Calculated properties

Within revTPSS, a neutral ruthenium-site vacancy (V$_{\mathrm{Ru}}$) (next to 2 Ge, 6 Ru and 5 Si) in rhombohedral Ru$_4$GeSi$_3$ in R3 (32-atom supercell, elemental reference states) (remark: doubtful: it includes the strain energy of another functional's geometry) is found to have a ΔE$_f$ of 1.77 eV. The (001) surface of delta′-Ti2N in I41/amd (8.8 Å film) was studied in r²SCAN (remark: doubtful: it includes the strain energy of another functional's geometry), where its surface energy per unit area equals 2.02 J/m2.